Ti substituting for Ru at the Σ7 (321)[-111] symmetric tilt grain boundary in CsCl-type RuAl (most stable site, one solute atom per 1.00 nm²) was studied in DFT-r2SCAN, where its shortest Ti-Ru distance from the solute equals 2.41 Å, its shortest Ti-Al distance from the solute equals 2.67 Å, its Bader charge of the Ti solute equals 1.27 e and its Voronoi volume of the Ti solute equals 14.6 Å³.